intermediate in the insertion ZrF4(g) + SiF2(g) → Zr(SiF3)F3(g), singlet, with both the old and the new bonds / PBE0-D3(BJ)//ωB97X-D3(BJ) (remark: not checked against measurements) / enthalpy relative to the separated reactants at 298 K -69.7 kJ/mol
the reactant complex of the gas-phase ligand exchange TaHBr4 + AlH3 → TaH2Br3 + AlH2Br, singlet / r2SCAN-D4//ωB97X-D3(BJ) (remark: not checked against measurements) / enthalpy relative to the separated reactants at 298 K -126.2 kJ/mol
post-reactive complex for RhH2Cl + SiH4 → RhH3 + SiH3Cl (ligand exchange, gas phase), singlet / PBE0-D3(BJ)//ωB97X-D3(BJ) (remark: not checked against measurements) / enthalpy relative to the separated reactants at 298 K -160.0 kJ/mol
product complex formed when Hf(N(CH3)2)4 is protonolyzed by HI in the gas phase to Hf(N(CH3)2)3I and HN(CH3)2, singlet / r2SCAN-D4//ωB97X-D3(BJ) (remark: not checked against measurements) / enthalpy relative to the separated reactants at 298 K -170.0 kJ/mol
reactant complex of the gas-phase protolysis WH2Cp2 + HBr → WHCp2Br + H2, singlet / r2SCAN-D4//ωB97X-D3(BJ) (remark: not checked against measurements) / enthalpy relative to the separated reactants at 298 K -39.4 kJ/mol
product complex of the gas-phase ligand exchange MoCp2Cl2 + Si2H6 → MoHCp2Cl + SiH3SiH2Cl, singlet / r2SCAN-D4//ωB97X-D3(BJ) (remark: not checked against measurements) / enthalpy relative to the separated reactants at 298 K -61.5 kJ/mol
intermediate of the gas-phase ligand exchange Mo(CH2CHCH2)Cp(CO)2 + BCl3 → MoCpCl(CO)2 + BCl2CH2CHCH2, singlet, with both the old and the new bonds / PW6B95-D3(BJ)//ωB97X-D3(BJ) (remark: not checked against measurements) / enthalpy relative to the separated reactants at 298 K -29.5 kJ/mol
pre-reaction complex of the gas-phase protolysis Mo(NH2)F5 + NH3 → Mo(NH2)2F4 + HF, singlet / PW6B95-D3(BJ)//ωB97X-D3(BJ) (remark: not checked against measurements) / enthalpy relative to the separated reactants at 298 K -68.1 kJ/mol
post-reactive complex for WCl5 + Al(C2H5)3 → W(C2H5)Cl4 + Al(C2H5)2Cl (ligand exchange, gas phase), doublet / r2SCAN-D4//ωB97X-D3(BJ) (remark: not checked against measurements; strong spin-orbit coupling is left out) / enthalpy relative to the separated reactants at 298 K -163.3 kJ/mol
reactant complex of the gas-phase abstraction Ru(EtCp)(dmpd) + F → Ru(CH3C(CH2)CHC(CH2)CH2)(EtCp) + HF, doublet; dmpd: 2,4-dimethylpentadienyl / PW6B95-D3(BJ)//ωB97X-D3(BJ) (remark: not checked against measurements) / enthalpy relative to the separated reactants at 298 K -233.9 kJ/mol
pre-reaction complex of the gas-phase protolysis SnCl2 + PH3 → Sn(PH2)Cl + HCl, singlet / PW6B95-D3(BJ)//ωB97X-D3(BJ) (remark: not checked against measurements) / enthalpy relative to the separated reactants at 298 K -41.4 kJ/mol
the reactant complex of the gas-phase ligand exchange SiF(CH3)3 + Al(CH3)3 → Si(CH3)4 + Al(CH3)2F, singlet / PBE0-D3(BJ)//ωB97X-D3(BJ) (remark: not checked against measurements) / enthalpy relative to the separated reactants at 298 K -48.7 kJ/mol